Q: What does rSCAN give for MgZr3N4 [Pm-3m, #221]?
A: The density of states within about 0.2 eV of the Fermi level is 0.161 states/eV per atom.